{"formula": "MnFe2CoNi8", "sg": "P4/mmm", "case": "[001] axis strained uniaxially by -4.5%", "xc": "DFT-PBEsol", "calculated band gap [eV]": 0.00}
{"formula": "HgZn3SeSTe2", "sg": "Cm", "xc": "DFT-PBE", "hole mass (harmonic mean over directions) [m_e]": 0.108, "shear modulus (Hill average) [GPa]": 20.85, "Young's modulus (Hill average) [GPa]": 54.51, "Poisson's ratio (Hill average)": 0.307, "longitudinal speed of sound in a polycrystal [km/s]": 3.587}